{"compound": "YSc2InN4", "space_group": "P2/m", "system": "neutral In vacancy, 32-atom cell, from the pure elements", "method": "PBE", "remark": "doubtful: it includes the strain energy of another functional's geometry", "E_f [eV]": 4.19}
{"compound": "C15 ScAl2", "space_group": "Fd-3m", "system": "neutral Al vacancy, 24-atom cell, Sc-rich", "method": "PBEsol", "E_f [eV]": 1.23}
{"compound": "rock-salt CTa", "system": "neutral Ta vacancy (VTa), 32-atom cell, Ta-rich growth conditions", "method": "PBEsol", "remark": "doubtful", "E_f [eV]": 4.31}
{"compound": "NTi", "space_group": "I4/mmm", "system": "neutral Ti vacancy (VTi), biaxially strained by +3.6% in the (001) plane, supercell of 32 atoms, titanium-rich", "method": "PBE+D2", "remark": "doubtful: it includes the strain energy of another functional's geometry", "E_f [eV]": 4.06}